DFT results

Compound, Theory, ΔBE(N 1s) [eV], ΔEB(Si 2p) of the right atom [eV]
H2N–Si–CH2–Si(CH2)–OH dimers at +0.5% strain, "VASP (PBE, half hole)", -0.25, 1.20
NC–Si–S–Si–F surface dimer under +2% strain, "VASP (PBE, half hole)", -1.20, 1.31